DFT (r2SCAN) predicts that substitutional N on an O site near the amorphous HfO2/amorphous In3GaZn2O8 interface (depth in a-In3GaZn2O8 = 0.5 Å, relative to interface 1) (remark: one site in one model; the glass itself may hold the carrier; includes a wider rearrangement of the stack; the same calculation in HSE06 missed its lab check) has a transition level above valence band of amorphous In3GaZn2O8 (+5/0) of 0.64 eV and a transition level above valence band of amorphous In3GaZn2O8 (0/-1) of 1.00 eV.
TASK predicts that O_i near the a-Al2O3/a-In3GaZn2O8 interface (3.6 Å into the amorphous Al2O3 from interface 1, bonded to 1 Al + 1 In + 1 O at charge +1, bonded to 3 Al at charge -2) (remark: one site in one model; one charge is only metastable; the glass itself may hold the carrier; its depth differs with its charge; the same calculation in HSE06 missed its lab check) has a transition level above valence band of amorphous In3GaZn2O8 (+1/0) of -0.26 eV.